Computed values

Within transition-state theory on RPBE//r2SCAN+rVV10, the etch step SF6(g) → F (on 2 Cu) + F (on 3 Cu) + SF4 (on 1 Cu), where the SF4 is held only through its F, with no bond from its S to the surface (SF6 breaking its S-F bond) on bare copper (111) facet (0.88 nm² cell) (remark: not checked against measurements; a structure isn't fully relaxed) is found to have a log10 of the reaction rate per free site (s⁻¹) from the gas at 1 Torr and 25 °C of -7.9, a log10 of the reaction rate per free site (s⁻¹) from the gas at 1 Torr and 250 °C of -2.6 and a log10 of the reaction rate per free site (s⁻¹) from the gas at 1 Torr and 600 °C of 0.5.
Pt(MeCp)(CH3) adsorbed on Si-terminated PtSi(011) (axes b < a < c) was studied in r2SCAN+rVV10//rev-vdW-DF2 (remark: the same calculation in rev-vdW-DF2 missed its lab check), where its formation energy (reference species: Pt(s), CH4(g), H2(g)) equals 6.48 eV.
Within hybrid DFT (HSE06), an O vacancy holding two H (charge +1; as two H on metals; the missing O was bonded to 2 In, 1 Ga and 1 Zn; nearest metals Ga at 1.7 Å, Zn at 2.0 Å, In at 2.6 Å, In at 2.9 Å and Ga at 3.1 Å) in low-density amorphous InGaZnO4 (5.53 g/cm³) (remark: not checked against measurements; a learned potential made the glass; the structure isn't a minimum in HSE06) is found to have an energy relative to the average of the states with one more and one fewer electron (positive means this form is never stable) of 2.00 eV.
the reaction Co(EtCp)2* → Co(cyclo[C(CHCH3)CHCHCHCH])(EtCp)* + H* on Al/Co-terminated CoAl(110) was studied in optB88-vdW//rev-vdW-DF2 (remark: this method puts whole depositions too far uphill), where its ΔE_r (each adsorbed species calculated separately) equals -0.49 eV.
Within ωB97X-D3(BJ), the product complex of the gas-phase reaction Si(OCH3)3(CH2CH2CH3) + Si(O)(OSiH3)3 → Si(OCH3)3(CH2CHCH3) + Si(OH)(OSiH3)3 (doublet; second reactant: a molecular model of a non-bridging oxygen, which is an Si-O radical; surface modeled: silica) is found to have a length of the C–H bond that is cleaved in the reaction of 3.79 angstrom, a C-H MBO (bond broken on reaction) of 0.00, a d(O–H) for the bond formed by the reaction of 0.98 angstrom and a Mayer bond index of the O-H bond that the reaction creates of 0.91.
gaseous RuF(OH)⁺ (quartet, cation of: fluoro(hydroxo)ruthenium) was studied in ωB97M-V//ωB97X-D3(BJ) (remark: a ground state's spin is unsure), where its electronic energy of the S = 1/2 state relative to the S = 3/2 state equals 0.08 eV and its E_el(S = 5/2) − E_el(S = 3/2) equals 0.39 eV.
Within B2GP-PLYP-D3(BJ)//ωB97X-D3(BJ), the gas-phase electron-impact dissociative ionization AsHF + e⁻ → F⁺ + AsH + 2e⁻ (remark: not checked against measurements) is found to have a reaction threshold energy from thermochemistry at 0 K of 21.56 eV.
Within r2SCAN ΔSCF, a Zn atom (neighbours O at 1.89, 1.99, 2.00 and 2.02 Å; nearest metal Zn at 2.61 Å; 3.93 Å from the defect) at interstitial H (charge +1; as a hydroxyl; nearest metals Zn at 2.5 Å, In at 2.6 Å, Zn at 2.6 Å, Zn at 2.6 Å and Zn at 2.6 Å) in amorphous indium-zinc oxide (1:3 In:Zn) (remark: not checked against measurements; a learned potential made the glass; without the cell's charged background, about 0.2 eV higher per unit of positive charge) is found to have a Zn 2p core-level shift (CLS) from the mean Zn binding energy in the pristine film of 0.19 eV.
The (F_i + S_O) complex in low quartz (silica) (charge 0, C1 symmetry) was studied in PBEsol at r2SCAN's lattice, where its bond length r(F–Si) in the defect centre equals 1.620 angstrom.
Within LAK on r2SCAN geometries, an O atom (bonded to 2 Ga and 2 Zn; 2.91 Å from the defect) at interstitial H (charge -1; as a hydroxyl; nearest metals Ga at 2.4 Å, Zn at 2.4 Å, Ga at 2.7 Å, Ga at 2.9 Å and Ga at 2.9 Å) in amorphous gallium-zinc oxide (2:1 Ga:Zn) (remark: such values missed their lab check; a learned potential made the glass; metals trap two of the electrons, and in HSE06 such forms are almost never as stable as charge +1; includes a lasting rearrangement of the glass) is found to have a ¹⁷O quadrupolar coupling constant C_Q of -3.44 MHz.
Within hybrid DFT (HSE06), the point defect Ca_C in cubic C (carbon) [No. 227] (with the pure elements as reservoirs) (remark: not checked against measurements) is found to have a defect formation enthalpy with the Fermi energy at midgap of 16.43 eV, a most stable charge state with the Fermi level at midgap of -1 e, a formation energy (charge +2, Fermi level at VBM) of 14.25 eV, a formation energy (charge +1, Fermi level at VBM) of 15.10 eV, a formation energy (charge 0, Fermi level at VBM) of 16.70 eV and a formation energy (charge -1, Fermi level at VBM) of 19.08 eV.
Li/In co-substituted wurtzite ZnO with cation-site fractions of 16.7% Li and 16.7% In (stress-free, one quasi-random Zn32Li8In8O48 cell) was studied in DFT (LDA) (remark: the same calculation in r2SCAN+rVV10 missed its lab check; the gap is narrow, which makes responses unsure), where its ion-clamped dielectric constant perpendicular to c equals 5.42 and its ion-clamped dielectric constant parallel to c equals 5.60.
Within DFT (r2SCAN), Y,Ta-codoped polar orthorhombic Hf0.5Zr0.5O2 (Pca2₁) with 12.5% Y and 12.5% Ta on the cation sites (stress-free, one quasi-random Hf12Zr12Y4Ta4O64 cell, uniform polarization reversal with the polar and spacer layers swapping roles) (remark: not checked against measurements) is found to have an E_reversed − E_initial (dopants fixed in place) of -8.3 meV per formula unit and a P_s = ΔP/2 along the c axis of 50.1 μC/cm².
the gas-phase dissociative electron attachment e⁻ + Ta(iPr)F4 → Ta(iPr)F3 + F⁻ was studied in ωB97M-V//ωB97X-D3(BJ) (remark: not checked against measurements), where its reaction threshold energy from thermochemistry at 0 K equals 2.70 eV.
The reaction O-H* + RuCpEt(CO)2 → O-RuEt(CO)2* + CpH (RuCpEt(CO)2 = dicarbonyl(cyclopentadienyl)(ethyl)ruthenium) on amorphous TiO2 with 4.1 OH per nm² (1.46 nm² cell, gas at 10 Pa) was studied in transition-state theory on ωB97M-V//r2SCAN+rVV10 (remark: r2SCAN+rVV10 missed its lab check on sticking probabilities; a higher saddle may lie on the way; one patch of a glass that a learned potential made; with estimated vibrations), where its log10 of the net turnover frequency in s⁻¹ at 150 °C, neglecting competing reactions equals -11.8, its log10 of the net turnover frequency in s⁻¹ at 250 °C, neglecting competing reactions equals -9.3, its log10 of the net turnover frequency in s⁻¹ at 350 °C, neglecting competing reactions equals -7.7 and its log10 of the net turnover frequency in s⁻¹ at 450 °C, neglecting competing reactions equals -6.6.
Within DFT (r2SCAN), the Rh/TiN/Rh via interface, fcc Rh(111) on both sides, with 6 atomic planes of rock-salt TiN(001) (listed from the bottom up, matched at 16:11:16 surface cells, strained by up to 1.6%, each crystal's close-packed rows turned from the last one's by 4° then 4°, the two leads twinned) (remark: this method missed its lab check; an idealized interface; it has moments that may be an artifact) is found to have an adhesion work at the interface of the bottom Rh with TiN of 2.25 J m-2 and an adhesion energy per unit area at the upper Rh/TiN interface of 2.21 J m-2.
The reaction OMe* + H* → MeOH (ligand's removal by adsorbed hydrogen; following MeOH → OMe* + H*) on uncovered Ru(0001) surface (1.01 nm² cell) was studied in r2SCAN+rVV10, where its ZPE contribution to the activation energy equals -0.11 eV and its ΔZPE of reaction (to separated products) equals 0.08 eV.
An inhibitor layer of aniline (bound by aniline → aniline*) on amorphous HfO2 with 6.7 × 10¹⁴ F atoms/cm² (1.19 nm² cell) was studied in rev-vdW-DF2//r2SCAN+rVV10 (remark: r2SCAN+rVV10 missed its lab check on layers' densities and losses; one patch of a glass that a learned potential made; the slab has a lower form), where its saturated surface coverage, with filling stopped when sites run out or the energy gain per further molecule is more than 0.5 eV below that of the first equals 3.3 molecules per nm².
Within PBE0-D3(BJ)/SMD//B3LYP-D4, the aqueous cleavage of the Si-H bond of Si(GeH3)(OH)2-H (a cluster model of SiGe) by F⁻ (3 further explicit waters, etchant at 1 mol/L, associative path) (remark: this method missed its lab check) is found to have a relative Gibbs energy of the post-reaction complex (25 °C, separated reactants as zero) of -57.5 kJ mol⁻¹.
The reaction NH3(g) → NH2* + H* (dissociative adsorption; NH2 goes to the Ga atom and H to the N atom) at two top atoms that surface each other across a trough (bare Ga and bare N) on clean (10-10) surface of GaN (1.32 nm² cell) was studied in RPBE//r2SCAN+rVV10 (remark: r2SCAN+rVV10 missed its lab check on barriers), where its activation barrier relative to the adsorbed state equals 0.20 eV, its TS energy vs. separated reactants equals -0.84 eV and its E_a,rev equals 0.25 eV.
A Zr atom (bonded to 4 Cl, and to 4 Al of the surface) of intact adsorbed ZrCl4 on pristine aluminum (111) substrate (coverage 0.91 per nm²) was studied in r2SCAN on r2SCAN+rVV10 geometries, where its net Bader charge of the zirconium atom in the ground state equals 1.88 e, its atoms-in-molecules (AIM) charge on Zr with the core vacancy present and its charge counted equals 1.33 e and its increase in the adsorbate's Bader electron population with the core hole (an overestimate of the charge transfer) equals 1.37.
Cl on S's site near the interface of amorphous HfO2 on monolayer MoS2 (1.3 Å into the monolayer MoS2 from interface 1) was studied in TASK (remark: one site in one model; includes a wider rearrangement of the stack; a broken-symmetry spin state; its depth differs with its charge; the same calculation in HSE06 missed its lab check), where its energy separation from the monolayer MoS2 VBM up to the (+1/-2) transition level equals 1.64 eV and its energy separation from the monolayer MoS2 VBM up to the (0/-2) transition level equals 1.66 eV.
Within rev-vdW-DF2, the reaction SiH2CH3* → SiHCH3* + H* on Sc/Si-terminated ScSi(010) (axes c < a < b) (remark: the program warned about an electronic state) is found to have a d(Si–H) at the transition state for the bond being cleaved of 2.17 angstrom, an imaginary frequency of the transition state (magnitude, rigid slab) of 211 cm^-1, a q_Bader(ads) at the TS of -1.11 e and a change in forward activation energy on including zero-point energy of -0.10 eV.
Within r2SCAN+rVV10//rev-vdW-DF2, the conversion of adsorbed CH3C(O)NC and adsorbed oxygen into adsorbed CH2C(O)NC and adsorbed OH on Ni(111) (remark: the same calculation in rev-vdW-DF2 missed its lab check) is found to have an E_a relative to separately adsorbed reactants of 1.13 eV.